Computed values

With r²SCAN, we obtain for ScTlS$_{2}$ (P6$_{3}$/mmc) a principal component of the electric field gradient at the thallium site of -10.1 ×10²¹ V/m², an EFG asymmetry (Tl) of 0.00, a principal component of the electric field gradient at the scandium site of 0.38 ×10²¹ V/m², an EFG asymmetry (Sc) of 0.00, a magnitude of e²qQ/h at the Sc site of 2.01 MHz and a highest Sc NQR frequency of 0.432 MHz.
With r²SCAN, we obtain for Ga$_{2}$ZnAuBa (I$\bar{4}$m2) a principal component of the electric field gradient at the barium site of 0.39 ×10²¹ V/m², an EFG asymmetry (Ba) of 0.00, a magnitude of e²qQ/h at the Ba site of 2.20 MHz, a highest Ba NQR frequency of 1.10 MHz, a principal component of the electric field gradient at the zinc site of -0.99 ×10²¹ V/m² and an EFG asymmetry (Zn) of 0.00.
Calculations on RbF$_{3}$ (P2$_{1}$2$_{1}$2$_{1}$) with r²SCAN yield a principal component of the electric field gradient at the rubidium site of 1.53 ×10²¹ V/m², an EFG asymmetry (Rb) of 0.99, a magnitude of e²qQ/h at the Rb site of 4.92 MHz and a highest Rb NQR frequency of 2.84 MHz.
Calculations on PuCrHgO$_{6}$ (C2/c) with r2SCAN+U yield a principal component of the electric field gradient at the chromium site of 1.92 ×10²¹ V/m², an EFG asymmetry (Cr) of 0.02, a magnitude of e²qQ/h at the Cr site of 6.96 MHz and a highest Cr NQR frequency of 3.48 MHz.
With r²SCAN, we obtain for InMgDy (P$\bar{6}$2m) a principal component of the electric field gradient at the magnesium site of 0.24 ×10²¹ V/m², an EFG asymmetry (Mg) of 0.48, a magnitude of e²qQ/h at the Mg site of 1.15 MHz and a highest Mg NQR frequency of 0.332 MHz.
With r²SCAN, we obtain for Au$_{2}$NiLa$_{5}$ (Pbam) a principal component of the electric field gradient at the nickel site of -9.97 ×10²¹ V/m², an EFG asymmetry (Ni) of 0.41, a magnitude of e²qQ/h at the Ni site of 39.0 MHz and a highest Ni NQR frequency of 20.1 MHz.
Calculations on Ga$_{2}$Zn$_{2}$ScLa (P$\bar{3}$m1) with r²SCAN yield a principal component of the electric field gradient at the lanthanum site of -5.93 ×10²¹ V/m², an EFG asymmetry (La) of 0.00, a magnitude of e²qQ/h at the La site of 29.6 MHz, a highest La NQR frequency of 6.33 MHz, a principal component of the electric field gradient at the scandium site of -0.96 ×10²¹ V/m² and an EFG asymmetry (Sc) of 0.00.
Calculations on SrTl$_{2}$Se$_{2}$ (R$\bar{3}$m) with r2SCAN+rVV10 yield a principal component of the electric field gradient at the selenium site of -2.22 ×10²¹ V/m² and an EFG asymmetry (Se) of 0.00.
Calculations on V$_{2}$CrAg$_{2}$S$_{6}$ (C2/m) with r²SCAN yield a principal component of the electric field gradient at the vanadium site of -4.69 ×10²¹ V/m², an EFG asymmetry (V) of 0.79, a magnitude of e²qQ/h at the V site of 5.90 MHz and a highest V NQR frequency of 1.18 MHz.
With r²SCAN, we obtain for ScZrSe2 (Imm2) a principal component of the electric field gradient at the scandium site of 0.42 ×10²¹ V/m², an EFG asymmetry (Sc) of 0.74, a magnitude of e²qQ/h at the Sc site of 2.23 MHz, a highest Sc NQR frequency of 0.449 MHz, a principal component of the electric field gradient at the zirconium site of -3.09 ×10²¹ V/m² and an EFG asymmetry (Zr) of 0.07.
Calculations on AlLiOS (Pmc2$_{1}$) with r²SCAN yield a principal component of the electric field gradient at the lithium site of -0.064 ×10²¹ V/m², an EFG asymmetry (Li) of 0.98, a magnitude of e²qQ/h at the Li site of 0.062 MHz, a highest Li NQR frequency of 0.036 MHz, a principal component of the electric field gradient at the aluminum site of -2.12 ×10²¹ V/m² and an EFG asymmetry (Al) of 0.33.
With r²SCAN, we obtain for GaAgSr (P$\bar{6}$m2) a principal component of the electric field gradient at the strontium site of -2.01 ×10²¹ V/m², an EFG asymmetry (Sr) of 0.00, a magnitude of e²qQ/h at the Sr site of 14.8 MHz, a highest Sr NQR frequency of 2.47 MHz, a principal component of the electric field gradient at the silver site of 14.2 ×10²¹ V/m² and an EFG asymmetry (Ag) of 0.00.